Computed values

Crystal & Symmetry & Functional & Incompressibility [GPa] \\
\hline
GaAl$_{3}$O$_{6}$ & #146 & r2SCAN+U & 251 \\